We ran r²SCAN on WPt2 (Immm, No. 71) and found that its compression modulus is 316 GPa. When Sr2InPaO6 (P21/c) is calculated with r²SCAN, the compression modulus is 136 GPa. We ran r²SCAN+rVV10 on Hg2Al4SnSiAs8 (C2, No. 5) and found that its compression modulus is 71 GPa. When Zr3Ni5Pd4 (Amm2, No. 38) is calculated with r²SCAN, the compression modulus is 186 GPa. When ScTc2 (Fd-3m, No. 227) is calculated with r²SCAN, the compression modulus is 198 GPa. We ran r²SCAN on Ni3Ga (Pm-3m, No. 221) and found that its compression modulus is 203 GPa. We ran r²SCAN on Sn2IrO6 (Pmma) and found that its compression modulus is 232 GPa. We ran r²SCAN on CsSc6Se8 (P2/m, No. 10) and found that its compression modulus is 41 GPa. We ran r²SCAN+U on Cu2MoO4 (C2/c, No. 15) and found that its compression modulus is 64 GPa. We ran r²SCAN+rVV10 on Ga2SbAs (Pna21) and found that its compression modulus is 64 GPa. When Hg3Cd4O6(OH)Cl (P2/m, No. 10) is calculated with r²SCAN+rVV10, the compression modulus is 45 GPa. We ran r²SCAN on NdCoGa (Pnma, No. 62) and found that its compression modulus is 71 GPa. When NaLaMgTeO6 (P21, No. 4) is calculated with r²SCAN, the compression modulus is 129 GPa. When MgCrB4 (Immm, No. 71) is calculated with r²SCAN, the compression modulus is 175 GPa. We ran r²SCAN on sodium ditungstate (Cmc21, No. 36) and found that its compression modulus is 88 GPa. When Na2LaInPb4 (I4/mmm) is calculated with r²SCAN+rVV10, the compression modulus is 37 GPa. When Al4W5ReN12 (Amm2, No. 38) is calculated with r²SCAN, the compression modulus is 298 GPa. When NaTi2Ta4Bi2 (I4/mmm, No. 139) is calculated with r²SCAN, the compression modulus is 79 GPa. We ran r²SCAN on K3BiO (P1, No. 1) and found that its compression modulus is 11 GPa. We ran r²SCAN on SrLaSnSbO7 (Imma) and found that its compression modulus is 162 GPa. We ran r²SCAN on Hf5Si4 (Pnma, No. 62) and found that its compression modulus is 153 GPa. When lutetium oxyhydroxide (Pmn21, No. 31) is calculated with r²SCAN, the compression modulus is 118 GPa. We ran r²SCAN on Ti4Co7Si6 (Im-3m) and found that its compression modulus is 207 GPa. When Hf2VCo3 (R-3m) is calculated with r²SCAN, the compression modulus is 200 GPa. When Mg4Pd5Sb4 (P-4m2, No. 115) is calculated with r²SCAN+rVV10, the compression modulus is 99 GPa. When Ho2Ni12As7 (P-6, No. 174) is calculated with r²SCAN, the compression modulus is 162 GPa. We ran PBEsol on Mo3OsPt2 (Pmma, No. 51) and found that its compression modulus is 315 GPa. When Y17Ga6CmO36 (Cm, No. 8) is calculated with r²SCAN, the compression modulus is 149 GPa. We ran r²SCAN on Ti8CN7 (Fm-3m, No. 225) and found that its compression modulus is 293 GPa. We ran r²SCAN on MgCd4O5 (I4/m, No. 87) and found that its compression modulus is 149 GPa. We ran r²SCAN on Tl4AgNb3O14 (R-3m) and found that its compression modulus is 153 GPa. We ran LDA on CoIr2 (P63/mmc, No. 194) and found that its compression modulus is 349 GPa.